Within r2SCAN, Mg₂In₃ (P4/m) is found to have a ΔHf of -0.1 eV/atom. BiMnO₃ (P2₁/c) was studied in r²SCAN+U, where its ΔHf equals -1.7 eV/atom.